| compound | symmetry | theory | calculated Eg [eV] |
|---|---|---|---|
| ZrVS2Se2 | P-3m1 | rev-vdW-DF2 | 0.00 |
| V2Pt3 | Immm | OFR2 | 0.00 |
| Na2CdGeO4 | I-4 | DFT-LDA | 2.02 |
| MoFe3B4 | Cc | PBEsol+DMFT | 0.00 |